Ti6Ge2Si (No. 157)
functional: HSE
density of states N(E) averaged over approximately E_F ± 0.4 eV: 0.442 states/eV per atom

Mg2Cr2O7, (110) film, about 15 Å thick (on the ordered crystal's own axes)
functional: r²SCAN
magnetization M: 0.18 Bohr magnetons per atom

Y2GeCl2 (No. 164), isolated sheet, 2 monolayers
functional: r²SCAN+rVV10
ionization potential (IP): 4.41 eV

Ti2Ge (titanium germanide) (No. 140), (1 0 1) face, 3.9 Å thick film
functional: r²SCAN
workfunction: 3.87 eV

intermetallic SrLa2Sn2(1 0 0) surface (No. 127), 4.5 Å thick film
functional: HSE
calculated energy band gap: 0.00 eV

Ca2Pt4AgGa3 (P-4m2), neutral Ca interstitial, 40-atom cell, from the pure elements
functional: PET-OMat-S (machine-learned potential)
defect formation energy: 1.43 eV

InSn2Sb3 (I4/mmm), Te substituting for Sb (next to 1 In and 5 Sn), 1 in 15
functional: r²SCAN
a-axis lattice constant: 4.341 Å
lattice parameter c: 18.35 Å
mean distance between the dopant and its 6 nearest neighbours: 3.126 Å
per-atom volume change ΔV/V_0: 0.469 %

BaPd2InGe (barium palladium indium germanide) (No. 129)
functional: HSE
density of states N(E) averaged over approximately E_F ± 0.2 eV: 0.520 states/eV per atom

intermetallic IrIn3 (No. 136), In-site Ge (GeIn) (8-fold site), 1/24 substitution
functional: HSE
substitution energy: 0.91 eV

TaTi2C2Si (No. 164), neutral C self-interstitial (C_i), 48-atom host supercell, chemical potentials taken from the elemental phases
functional: r²SCAN
defect formation energy: 0.55 eV

intermetallic CoCu7 (No. 139), neutral Cu-site vacancy (VCu) (site 1 of 3), supercell size: 32 atoms
functional: PBEsol+DMFT
long-time d-shell moment in the paramagnet (maximum over sites): 1.077 Bohr magnetons
largest instantaneous d-shell magnetic moment: 1.613 Bohr magnetons

Ag2Al6As3PTe4 (No. 42)
functional: GGA-PBEsol
effective mass of electrons: 0.38 m0